| Formula | Symmetry | System | Functional | Remark | Maximum local spin moment [μB] | Strain energy per atom [meV/atom] | Average in-plane normal stress (+ tensile, − compressive) [GPa] |
|---|---|---|---|---|---|---|---|
| Sr2RuAlO6 | Fm-3m | +1.5% biaxial strain in (001), no Poisson relaxation | hybrid DFT (HSE06) | not the ground state | 1.794 | 6.595 | 5.964 |